clean (10-10) face of GaN, reaction NH3(g) → NH2* + H* (dissociative adsorption; NH2 goes to the B atom and H to the N atom) at two bonded surface atoms (bare B and bare N), in-plane supercell area 1.32 nm²
functional: transition-state theory on RPBE//r2SCAN+rVV10
remark: r2SCAN+rVV10 missed its lab check on barriers; a higher saddle may lie on the way
log10(rate/s⁻¹) per free site from the gas at 1 Torr, 700 °C: -1.1
log10(rate/s⁻¹) per free site from the gas at 1 Torr, 900 °C: -0.4
log10(rate/s⁻¹) per free site from the gas at 1 Torr, 1100 °C: 0.1

tantalum carbide (Fm-3m, no. 225), one S atom captured by the C monovacancy
functional: r²SCAN
remark: not checked against measurements; the small cell strains the interstitial, raising its energy
log10 of the vacancy concentration per host atom required to trap 50% of the S at 100 °C: -78.8
log10 of the vacancy concentration per host atom required to trap 50% of the S at 400 °C: -43.3
log10 of the vacancy concentration per host atom required to trap 50% of the S at 800 °C: -26.9

amorphous 1:3:6 indium-gallium-zinc oxide, Zn atom (neighbours O at 1.89, 1.95 and 2.02 Å; H at 1.71 Å; nearest metal Zn at 2.86 Å; 1.71 Å from the defect) at interstitial H (charge -1; as H on metal; nearest metals Zn at 1.7 Å, Zn at 1.8 Å, Zn at 1.9 Å, Zn at 2.4 Å and Ga at 3.1 Å)
functional: LAK on r2SCAN geometries
remark: such values missed their lab check; a learned potential made the glass; usually not the lowest form at this charge; includes a lasting rearrangement of the glass; the sign means little, as η is near 1
⁶⁷Zn NMR quadrupolar coupling parameter C_Q: 27.1 MHz
asymmetry η<sub>Q</sub> of the quadrupole coupling tensor: 0.98

ferroelectric LiNbO3 (R3c), interstitial Ar
functional: DD-RSH-CAM
remark: the guest may have taken a host atom's site; this charge state isn't settled
minimum Ar–O interatomic distance in charge state -1: 2.41 angstrom

bare Mo(110), band of the rock of CH3 bonded to Al (mixed with the rock of CH3 bonded to Al and Mo; the higher in wavenumber of 2 such; one mode per cell) at the reacting site after the step AlHMe2 → AlMe2* + H*, 1.1 nm² cell
functional: r2SCAN+rVV10
remark: such values missed their lab check in r2SCAN+rVV10; the product may have lower forms
vibrational frequency in the harmonic approximation: 682 cm^-1
harmonic wavenumber with deuterium substituted for hydrogen: 535 cm^-1

aluminum nitride, N vacancy complexed with a Ga-for-Al substitution, q = +2, S = 1/2, approximate Cs symmetry
functional: DD-PBE0 on HSE06 geometries
total spin population on the Al atoms: 0.48 electrons
total spin population on the Ga atoms: 0.22 electrons
total spin population on the N atoms: 0.30 electrons

bare (111)-oriented silver surface, ordered monolayer of the phosphonic acid C12H27O3P (R-PO(OH)2 → RPO3* + H2, R = dodecyl)
functional: rev-vdW-DF2
remark: this kind of calculation missed its lab check
most favourable monolayer density in terms of energy per molecule (of 3.47, 3.97 and 4.63): 3.47 molecules/nm²

amorphous indium-zinc oxide (5:1 In:Zn), H atom (of a hydroxyl; nearest O at 0.968 and 2.11 Å; its O has In at 2.13 Å (which has 6 O), In at 2.29 Å (5 O), In at 2.36 Å (6 O)) at interstitial H (charge +1; as a hydroxyl; nearest metals In at 2.5 Å, In at 2.6 Å, In at 2.7 Å, In at 2.8 Å and In at 3.2 Å)
functional: HSE06 on r2SCAN geometries
remark: such values missed their lab check, which had only other elements; a learned potential made the glass
²H quadrupole coupling constant C_Q: 0.294 MHz
asymmetry η<sub>Q</sub> of the quadrupole coupling tensor: 0.04